orthorhombic CuK$_2$Sb (Cmcm) by r2SCAN => shear modulus 9 GPa, Young's modulus 23 GPa
trigonal AgIr$_2$ (P$\bar{3}$m1) by r2SCAN => shear modulus 104 GPa, Young's modulus 273 GPa
monoclinic Al$_3$Ag$_5$ (C2/m) by r2SCAN => shear modulus 33 GPa, Young's modulus 89 GPa
Pt2SnBi3 (Pm) by r2SCAN+rVV10 => shear modulus 35 GPa, Young's modulus 95 GPa
hexagonal Co$_3$Ta$_2$Si (P6$_3$/mmc) by r2SCAN => shear modulus 135 GPa, Young's modulus 346 GPa
BaSn(PO4)2 (C2/m) by r2SCAN => shear modulus 42 GPa, Young's modulus 104 GPa
AgHg2InS4 (Pmn21) by r2SCAN => shear modulus 15 GPa, Young's modulus 41 GPa
In2Te3 (Imm2) by r2SCAN+rVV10 => shear modulus 14 GPa, Young's modulus 35 GPa
hexagonal V$_3$Zn$_2$O$_8$ (P6$_3$mc) by r2SCAN+U => shear modulus 58 GPa, Young's modulus 155 GPa
tetragonal CdHf (P4/nmm) by r2SCAN => shear modulus 39 GPa, Young's modulus 102 GPa
Sc4GaS2 (Cmcm) by r2SCAN => shear modulus 49 GPa, Young's modulus 125 GPa
rhombohedral MoW$_7$ (R$\bar{3}$m) by r2SCAN => shear modulus 158 GPa, Young's modulus 406 GPa
trigonal ZrCe$_2$O$_6$ (P$\bar{3}$m1) by r2SCAN+rVV10 => shear modulus 91 GPa, Young's modulus 238 GPa
CaCu3O4 (Pm-3n) by r2SCAN+U => shear modulus 70 GPa, Young's modulus 184 GPa
orthorhombic Cu$_2$CaO$_2$ (Pnma) by r2SCAN => shear modulus 26 GPa, Young's modulus 71 GPa
cubic SnPtYLi (F$\bar{4}$3m) by r2SCAN+rVV10 => shear modulus 58 GPa, Young's modulus 146 GPa